Crystal & Case & Method & Remark & Result \\
\hline
a free-standing (111) film of 6 cation layers cut from polar orthorhombic (Pca21) ZrO2 & polar axis c, 1×2 cell, with 2 × (OH⁻ added on the positive face and H⁺ added on the negative face), doped with 2 Y for Zr and 1 O vacancy per 92 Å² cell, dopants in the middle layers & r²SCAN+rVV10 & not checked against measurements & dopant formation energy with bixbyite Y$_2$O$_3$ as source and monoclinic ZrO$_2$ as sink 0.516 eV per Y \\
freestanding (0001)-oriented film of wurtzite AlN (P63mc, 7 cation layers thick) & p(2×2), +P face capped with 3 OH⁻ and −P face with 3 H⁺, 1 Y on Al sites per 33 Å², dopants in the top cation layer of the +P face & LDA on r²SCAN+rVV10 geometries & not checked against measurements; includes a lasting rearrangement of the host & solution energy (taking up rock-salt YN and giving off wurtzite AlN) -0.947 eV per Y \\